Computed values

When a magnesium–potassium defect pair (Mg_Si–K_i) in alpha-quartz silicon dioxide (charge -1, atom: K with 9 O at 2.40 to 3.01 Å, 1 Mg at 2.80 Å and 2 Si at 3.04 to 3.08 Å, part of the defect) is calculated with r2SCAN ΔSCF (remark: such values missed their lab check, which had only other elements), the core-level K 2p binding-energy shift (relative to interstitial K at charge +1) is -2.30 eV, the initial-state part of the K 2p shift (relative to interstitial K at charge +1) is -2.23 eV and the final-state (screening) part of the K 2p shift (relative to interstitial K at charge +1) is -0.07 eV.